## gaseous CoOBr2, name: dibromooxocobalt
G0W0@ωB97X-D3(BJ)//ωB97X-D3(BJ) results
remark: not checked against measurements
binding energy of occupied level 19, counted from the highest, with levels of like energy grouped: 16.1 eV
binding energy of occupied level 20, counted from the highest, with levels of like energy grouped: 16.5 eV
binding energy of occupied level 21, counted from the highest, with levels of like energy grouped: 24.4 eV
binding energy of occupied level 22, counted from the highest, with levels of like energy grouped: 29.0 eV
binding energy of occupied level 23, counted from the highest, with levels of like energy grouped: 30.8 eV

## α-cristobalite SiO2(101) slab with 4.9 single Si–OH groups per square nanometer of surface, reaction O-H* + GeF4 → O-GeF3* + HF (first ligand exchange), simulation box cross-sectional area: 1.63 nm2
r²SCAN+rVV10 results
remark: this method missed its lab check on barriers; the saddle covers only part of the step
activation energy from the adsorbed state: 0.53 eV
ΔE_TS (vs. separated reactants): -0.21 eV
overall E_a (max. rise from any state to a later state, incl. desorption): 0.63 eV

## Ru(dmpd)2 adsorbed on Ru(10-15) precovered with 5.9 O per nm², 1.69 nm² cell, dmpd: 2,4-dimethylpentadienyl
RPBE//rev-vdW-DF2 results
remark: the same calculation in rev-vdW-DF2 missed its lab check on clean surfaces; the layer rearranges into a higher form than its reference, and a lower one may exist; the search may have missed a lower arrangement of the layer
surface binding energy of the adsorbate, E_b (negative if bound): 1.18 eV

## amorphous Ga-Zn oxide (Ga:Zn = 1:2), Ga atom (with a share of the trapped electrons; neighbours O at 1.84, 1.91 and 1.94 Å; nearest metal Ga at 2.47 Å; 2.56 Å from the defect) at interstitial H (charge -1; as a hydroxyl; nearest metals Zn at 2.4 Å, Zn at 2.5 Å, Ga at 2.6 Å, Zn at 2.7 Å and Ga at 3.2 Å)
r²SCAN ΔSCF results
remark: not checked against measurements; a learned potential made the glass; the structure isn't a minimum in HSE06; metals trap two of the electrons, and in HSE06 such forms are almost never as stable as charge +1; includes a lasting rearrangement of the glass; without the cell's charged background, about 0.2 eV higher per unit of positive charge
ΔE_B(Ga 2p) with respect to the pristine-film Ga average: -0.01 eV